{"compound": "peroxide defect formed by hole self-trapping (charge state +2) in low-density a-InGaZnO4 (5.24 g/cm³)", "system": "on atoms within a few Å of an O site at the top of the valence band, originally bonded to In at 2.06 Å, In at 2.08 Å, In at 2.09 Å", "method": "r2SCAN", "remark": "a learned potential made the glass; not checked against measurements, and a related check on crystals missed; one site in one model; includes a lasting rearrangement of the glass; the holes would rather be in the valence band", "(0/+2) thermodynamic transition level below the conduction band edge [eV]": 1.37, "(0/+2) thermodynamic transition level above the valence band edge [eV]": -0.13}
{"compound": "a-InGaZnO (In:Ga:Zn = 1:4:1) with one O atom replaced by F", "system": "at an O site originally bonded to Ga at 1.83 Å, Ga at 1.92 Å, Ga at 2.15 Å", "method": "r2SCAN", "remark": "a learned potential made the glass; not checked against measurements; one site in one model; in a larger cell the conduction band may take its electrons", "(-1/+1) thermodynamic transition level below the conduction band edge [eV]": -0.60}
{"compound": "oxygen vacancy (V_O) in amorphous indium gallium oxide with In:Ga = 1:1", "system": "180-atom sample no. 5", "method": "DD-PBE0", "remark": "a learned potential made the glass; not checked against measurements", "energy separation EC − ET for the +2/0 transition between the lowest-energy sites of the two charge states [eV]": 0.18}